With r2SCAN+rVV10, we obtain for the tetragonal (P42/nmc) phase of HfO2 doped with Ba on 3.12% of cation sites, with 1.56% of the O sites vacant for charge compensation (clamped to the polar phase's (001) plane at 0% biaxial strain, in its own lowest orientation, one quasi-random Hf31BaO63 cell) (remark: this method missed its lab check; the tetragonal cell is distorted, and is tetragonal only on average) an εr^S (static, mean) of 30.1, a static ε^S33 in the film frame, with the fourfold axis in the film plane of 32.6, a smallest principal static relative permittivity, strain-clamped of 23.8, a second-largest principal static permittivity at constant strain of 31.3 and an ε_max^S (static, largest principal value) of 35.2.

Calculations on the tetragonal (P42/nmc) phase of ZrO2 doped with La on 6.25% of cation sites, with 1.56% of the O sites vacant for charge compensation (clamped to the polar phase's (111) plane at -1% biaxial strain, in its own lowest orientation, one quasi-random Zr30La2O63 cell) with LDA (remark: the same calculation in r2SCAN+rVV10 missed its lab check; functionals disagree widely) yield an εr^S (static, mean) of 44.0, a static κ normal to the film at fixed strain, fourfold axis about 55° off the film normal of 49.3, a smallest principal static relative permittivity, strain-clamped of 23.2, a second-largest principal static permittivity at constant strain of 42.7 and an ε_max^S (static, largest principal value) of 66.3.